DFT results

We ran r²SCAN on orthorhombic CaMg4Pd in Pmma, orthorhombic and found that its CIELAB lightness is 89, its CIE 1976 a* coordinate is -3, its CIE b* is 0.00 and its colour coordinate C* (CIELAB) is 3.

We ran HSE on CrVF6 in R-3 and found that its calculated E_gap is 3.70 eV.